{"compound": "NiCu5Al4(010)", "space_group": "Cm, #8", "system": "8.1 Å thick film", "method": "HSE06", "theoretical Eg [eV]": 0.00}
{"compound": "Sc4BiAs2", "space_group": "P21/m, #11", "system": "antimony incorporated on the bismuth sublattice (Sb_Bi), 1 of 4 replaced", "method": "HSE06", "electronic DOS in a window of about ±0.4 eV centered on the Fermi energy [states/eV per atom]": 0.437}
{"compound": "Rh9Co2Zn", "space_group": "P4/mmm, #123", "system": "neutral vacant rhodium site (Va_Rh) (site 1 of 4), vs. pure elements, 48 atoms/cell", "method": "PBEsol", "defect formation enthalpy ΔHf [eV]": 1.69}
{"compound": "Ir2PdGa3", "space_group": "P4/mmm", "system": "(110) surface, 8.2 Å film", "method": "HSE06", "remark": "doubtful", "electronic DOS in a window of about ±0.2 eV centered on the Fermi energy [states/eV per atom]": 0.427}
{"compound": "ZrV2Ga4(101)", "space_group": "I4/mmm, #139", "system": "4.0 Å thick film", "method": "HSE06", "theoretical Eg [eV]": 0.00}
{"compound": "W2MoSiC4", "space_group": "P3m1, #156", "system": "germanium incorporated on the carbon sublattice (Ge_C) (next to 3 Mo and 1 W), 1 of 16 replaced", "method": "r2SCAN", "electronic DOS in a window of about ±0.4 eV centered on the Fermi energy [states/eV per atom]": 0.431}
{"compound": "BiSb3Te6", "system": "slab model of the (010) surface, film thickness ~8 Å, plane indexed on the ordered lattice", "method": "r2SCAN", "E_vac − E_CBM [eV]": 4.25}
{"compound": "TaNbCo2", "space_group": "P21/m", "system": "(010) surface, 7.8 Å film", "method": "PBEsol", "electronic DOS in a window of about ±0.2 eV centered on the Fermi energy [states/eV per atom]": 0.982}